According to harmonic transition-state theory on optB88-vdW//rev-vdW-DF2, the elementary step SiClN(C(CH3)(NCH(CH3)2))(CH(CH3)2)* → SiN(C(CH3)(NCH(CH3)2))(CH(CH3)2)* + Cl* over CoSi2(111) with Si termination (remark: the same calculation in rev-vdW-DF2 missed its lab check on barriers; the saddle is mainly another motion than the bond's breaking) has a 200 °C forward rate constant, log10(k/s⁻¹) of 3.4, a 300 °C forward rate constant, log10(k/s⁻¹) of 5.0, a 400 °C forward rate constant, log10(k/s⁻¹) of 6.1 and a common logarithm of the rate constant of the back reaction in s⁻¹ per site, at 300 °C and unit coverages of 5.0.
At the harmonic transition-state theory on optB88-vdW//rev-vdW-DF2 level, CH3NHCH2CH(a) → CH3NHCH2C(a) + H(a) on the Ni(111) facet (remark: the same calculation in rev-vdW-DF2 missed its lab check on barriers) shows a 200 °C forward rate constant, log10(k/s⁻¹) of 9.5, a 300 °C forward rate constant, log10(k/s⁻¹) of 10.2, a 400 °C forward rate constant, log10(k/s⁻¹) of 10.6 and a common logarithm of the rate constant of the back reaction in s⁻¹ per site, at 300 °C and unit coverages of 7.8.
At the harmonic transition-state theory on RPBE//rev-vdW-DF2 level, the reaction Rh(C2H4)(Cp)* → Rh(Cp)* + C2H4* on Rh(111) shows a 200 °C forward rate constant, log10(k/s⁻¹) of 7.0, a 300 °C forward rate constant, log10(k/s⁻¹) of 8.0, a 400 °C forward rate constant, log10(k/s⁻¹) of 8.7 and a common logarithm of the rate constant of the back reaction in s⁻¹ per site, at 300 °C and unit coverages of -0.3.
According to harmonic transition-state theory on optB88-vdW//rev-vdW-DF2, the reaction CCCHCCHCC* → CCHCCHCC* + C* on Ru(10-15) (remark: the same calculation in rev-vdW-DF2 missed its lab check on barriers; the barrier may be too low, as DFT didn't follow the whole path) has a 200 °C forward rate constant, log10(k/s⁻¹) of -0.7, a 300 °C forward rate constant, log10(k/s⁻¹) of 1.6, a 400 °C forward rate constant, log10(k/s⁻¹) of 3.3 and a common logarithm of the rate constant of the back reaction in s⁻¹ per site, at 300 °C and unit coverages of 1.0.
At the harmonic transition-state theory on RPBE//rev-vdW-DF2 level, SiH2F_ads → SiH2_ads + F_ads on silicon-terminated tetragonal MoSi2(112) shows a 200 °C forward rate constant, log10(k/s⁻¹) of 2.4, a 300 °C forward rate constant, log10(k/s⁻¹) of 4.1, a 400 °C forward rate constant, log10(k/s⁻¹) of 5.3 and a common logarithm of the rate constant of the back reaction in s⁻¹ per site, at 300 °C and unit coverages of 1.8.
According to harmonic transition-state theory on rev-vdW-DF2, the reaction SiBr3Cl* → SiBr2Cl* + Br* on Si-terminated ZrSi2(021) (axes c < a < b) (remark: this method missed its lab check on barriers) has a 200 °C forward rate constant, log10(k/s⁻¹) of 11.8, a 300 °C forward rate constant, log10(k/s⁻¹) of 12.0, a 400 °C forward rate constant, log10(k/s⁻¹) of 12.1, a common logarithm of the rate constant of the back reaction in s⁻¹ per site, at 300 °C and unit coverages of -4.4 and a reactive sticking coefficient at 300 °C (log10) of -1.2.
At the harmonic transition-state theory on r²SCAN+rVV10//rev-vdW-DF2 level, the reaction H2* → 2 H* on Mo(110) precovered with 2.3 PhEt per nm² (1.75 nm² cell, PhEt: ethylbenzene) (remark: the same calculation in rev-vdW-DF2 missed its lab check on clean surfaces' barriers; it may split as it lands) shows a 200 °C forward rate constant, log10(k/s⁻¹) of 12.4, a 300 °C forward rate constant, log10(k/s⁻¹) of 12.5 and a 400 °C forward rate constant, log10(k/s⁻¹) of 12.6.
According to harmonic transition-state theory on rev-vdW-DF2, the reaction Ni(Me-amd)* → Ni* + Me-amd* on Al/Ni-terminated NiAl(110) precovered with 12.8 Al per nm² (0.94 nm² cell, Me-amd: N,N'-dimethylacetamidinate) (remark: this method missed its lab check on clean surfaces' barriers; the surface itself rearranges) has a 200 °C forward rate constant, log10(k/s⁻¹) of 11.1, a 300 °C forward rate constant, log10(k/s⁻¹) of 11.6, a 400 °C forward rate constant, log10(k/s⁻¹) of 12.0 and a common logarithm of the rate constant of the back reaction in s⁻¹ per site, at 300 °C and unit coverages of 9.5.
According to harmonic transition-state theory on r²SCAN+rVV10//rev-vdW-DF2, CH3C(CH2)CH3(a) → CH3C(CH)CH3(a) + H(a) on the Ir(111) facet (remark: the same calculation in rev-vdW-DF2 missed its lab check on barriers) has a 200 °C forward rate constant, log10(k/s⁻¹) of 12.0, a 300 °C forward rate constant, log10(k/s⁻¹) of 12.2, a 400 °C forward rate constant, log10(k/s⁻¹) of 12.2, a common logarithm of the rate constant of the back reaction in s⁻¹ per site, at 300 °C and unit coverages of 8.4 and a reactive sticking coefficient at 300 °C (log10) of 0.0.
At the harmonic transition-state theory on rev-vdW-DF2 level, the reaction NH2* → NH* + H* on N-terminated ε-TaN(10-11) (remark: this method missed its lab check on barriers) shows a 200 °C forward rate constant, log10(k/s⁻¹) of 4.3, a 300 °C forward rate constant, log10(k/s⁻¹) of 5.8, a 400 °C forward rate constant, log10(k/s⁻¹) of 6.9 and a common logarithm of the rate constant of the back reaction in s⁻¹ per site, at 300 °C and unit coverages of -1.0.
At the harmonic transition-state theory on rev-vdW-DF2 level, the elementary step cyclo[C(CH2CH3)CH2CH2CH2CH2]* → cyclo[C(CH2CH3)CH2CH2CH2CH]* + H* on the Co(0001) surface (remark: this method missed its lab check on barriers) shows a 200 °C forward rate constant, log10(k/s⁻¹) of 11.9, a 300 °C forward rate constant, log10(k/s⁻¹) of 12.0, a 400 °C forward rate constant, log10(k/s⁻¹) of 12.1 and a common logarithm of the rate constant of the back reaction in s⁻¹ per site, at 300 °C and unit coverages of 4.2.
According to harmonic transition-state theory on RPBE//rev-vdW-DF2, the elementary step H2* + O* → OH* + H* on Mo3Si(110) with Si termination has a common logarithm of the rate constant of the forward reaction in s⁻¹ per site, at 200 °C and unit coverages of 7.9, a common logarithm of the rate constant of the forward reaction in s⁻¹ per site, at 300 °C and unit coverages of 8.7, a common logarithm of the rate constant of the forward reaction in s⁻¹ per site, at 400 °C and unit coverages of 9.3 and a common logarithm of the rate constant of the back reaction in s⁻¹ per site, at 300 °C and unit coverages of 8.2.
At the harmonic transition-state theory on optB88-vdW//rev-vdW-DF2 level, the reaction H2* + F* → HF* + H* on Al-terminated γ-TiAl(110) (remark: the same calculation in rev-vdW-DF2 missed its lab check on barriers; only an estimate, as no saddle converged) shows a common logarithm of the rate constant of the forward reaction in s⁻¹ per site, at 200 °C and unit coverages of -3.1, a common logarithm of the rate constant of the forward reaction in s⁻¹ per site, at 300 °C and unit coverages of -0.6, a common logarithm of the rate constant of the forward reaction in s⁻¹ per site, at 400 °C and unit coverages of 1.2 and a common logarithm of the rate constant of the back reaction in s⁻¹ per site, at 300 °C and unit coverages of 8.5.
At the harmonic transition-state theory on optB88-vdW//rev-vdW-DF2 level, the reaction Hacac* → acac* + H* on Si-terminated MnP-type RhSi(011) (axes b < a < c) (Hacac: acetylacetone (enol), acac: acetylacetonate) (remark: the same calculation in rev-vdW-DF2 missed its lab check on barriers; the barrier may be too low, as DFT didn't follow the whole path) shows a 200 °C forward rate constant, log10(k/s⁻¹) of 8.1, a 300 °C forward rate constant, log10(k/s⁻¹) of 8.9, a 400 °C forward rate constant, log10(k/s⁻¹) of 9.4, a common logarithm of the rate constant of the back reaction in s⁻¹ per site, at 300 °C and unit coverages of 5.3 and a reactive sticking coefficient at 300 °C (log10) of 0.0.
At the harmonic transition-state theory on r²SCAN+rVV10//rev-vdW-DF2 level, CH3C(O)O(a) → CH2C(O)O(a) + H(a) on the Cu(111) facet (remark: the same calculation in rev-vdW-DF2 missed its lab check on barriers) shows a 200 °C forward rate constant, log10(k/s⁻¹) of -4.7, a 300 °C forward rate constant, log10(k/s⁻¹) of -1.8, a 400 °C forward rate constant, log10(k/s⁻¹) of 0.3 and a common logarithm of the rate constant of the back reaction in s⁻¹ per site, at 300 °C and unit coverages of 6.2.
According to harmonic transition-state theory on r²SCAN+rVV10//rev-vdW-DF2, the reaction SiHBr* → SiBr* + H* on Si-terminated TiSi(210) (axes b < c < a) (remark: the same calculation in rev-vdW-DF2 missed its lab check on barriers) has a 200 °C forward rate constant, log10(k/s⁻¹) of 8.2, a 300 °C forward rate constant, log10(k/s⁻¹) of 9.1, a 400 °C forward rate constant, log10(k/s⁻¹) of 9.8 and a common logarithm of the rate constant of the back reaction in s⁻¹ per site, at 300 °C and unit coverages of 11.1.